Simulation summary

1. Al3 Cr1(111) surface in I4/mmm: r2SCAN E_surf 1.5 J/m²
2. K8 Sb2 Se1 in P3m1: diffusion Monte Carlo on cohesion (with LDA's fixed nodes, against r²SCAN) DMC correction to E_coh 0.00 eV atom⁻¹
3. K4 O10 Ta3 in I4/mmm: r2SCAN V/N 14 Å³/atom
4. Mn2 O8 V3 in C2/m: spin-polarised G0W0@HSE06 (with PBEsol+U's spin-orbit coupling added) conduction-band-edge exchange splitting ΔE_ex (G₀W₀/HSE06 + SOC) 0.00 eV, E_g (HSE06+G0W0+SOC) 2.58 eV, energy of the lowest unoccupied d state above the CBM (G0W0 on HSE06, with SOC) 0.00 eV
5. CaAsP2 in P-1: the RPA on formation and cohesion (on r²SCAN's orbitals) (remark: from grey As) RPA energy of formation ΔE_f -0.65 eV atom⁻¹
6. Fe7Co in Im-3m: r2SCAN E_f -0.1 eV atom⁻¹
7. Ge1 S4 Se4 V4 in F-43m: a test of r²SCAN's magnetic order (no splitting calculated) (remark: not an altermagnet) mean altermagnetic spin-splitting energy calculated with the HSE06 hybrid functional 0.000 eV
8. B1 Ba1 F3 O1 in P2_1/c: diffusion Monte Carlo on cohesion (with LDA's fixed nodes) diffusion Monte Carlo cohesive energy 5.76 eV atom⁻¹
9. Hf2 N3 Sc1(10-13) surface in P-3m1: r2SCAN workfunction 2.7 eV
10. Ca2 Ga1 N1 in Cmcm: r2SCAN bulk modulus 51 GPa
11. Ba1 Ge2 Ni1 in Cmcm: r2SCAN magnetization M 0.0 μB per atom
12. La1 Sc1 Si1 in I4/mmm: r2SCAN calculated density 4.57 g/cm^3, E_compound − E_competing phases -28 meV/atom, atomisation energy per atom 4.91 eV atom⁻¹, DOS(E_F) 0.55 per eV per atom
13. O11 Si4 V2 in P-1: r²SCAN+U calculated lowest direct bandgap 1.72 eV
14. PdP2 in C2/c: r2SCAN shear modulus G 66 GPa, E-modulus 167 GPa
15. In2 S4 Te1 in I4/m: r2SCAN bulk modulus 21 GPa
16. Cd3 Mg2 S4 Te1 in C2: r2SCAN calculated density 4.09 g/cm^3, E_compound − E_competing phases 65 meV/atom, atomisation energy per atom 3.12 eV atom⁻¹
17. barium hexaferrite (BaM): r²SCAN+U shear modulus G 81.3 GPa, E-modulus 212 GPa [experiment: Young's modulus 152 GPa (298 K, isotropic material)]
18. pyrite-type PdN2 in Pa-3, (302) surface: r2SCAN (remark: perhaps lowered by a distortion) E_surf 0.5 J/m²
19. B1 Mn1 O3 in C2/c: spin-polarised G0W0@HSE06 height of the lowest empty d state above the conduction band bottom from one-shot GW on top of HSE06 0.00 eV
20. Br2 Na4 O1 in I4/mmm: r2SCAN calculated density 2.98 g/cm^3, E_compound − E_competing phases 1 meV/atom, atomisation energy per atom 3.03 eV atom⁻¹
21. YNiO3 in Pnma, (001) surface: r2SCAN E_surf 1.6 J/m²
22. B2 Cu2 S1 Se3 in C2: the RPA on the bulk modulus (on r²SCAN's orbitals) RPA bulk modulus 103.4 GPa
23. BaSbO2Cl in Cmcm: r2SCAN calculated density 5.15 g/cm^3, E_compound − E_competing phases -49 meV/atom, atomisation energy per atom 4.64 eV atom⁻¹
24. Ba1 S3 Te1 in Pnma: r²SCAN+rVV10 calculated density 4.25 g/cm^3, E_compound − E_competing phases -33 meV/atom, atomisation energy per atom 3.88 eV atom⁻¹